Computed values

formula, system, method, remark, initial-state O 1s binding-energy shift (relative to its element's mean in the defect-free film) [eV], initial-state O 1s binding-energy shift (relative to the same atom without the defect) [eV]
amorphous In-Ga-Zn-O (In:Ga:Zn = 3:2:1), "O atom (bonded to 4 In; 3.11 Å from the defect) at interstitial H (charge -1; as H on metal; nearest metals Zn at 1.8 Å, In at 1.9 Å, Ga at 2.6 Å, Ga at 3.0 Å and In at 3.0 Å)", r²SCAN, "not checked against measurements; a learned potential made the glass; usually not the lowest form at this charge; without the cell's charged background, about 0.2 eV higher per unit of positive charge; with the core hole its sign may differ", -0.07, -0.07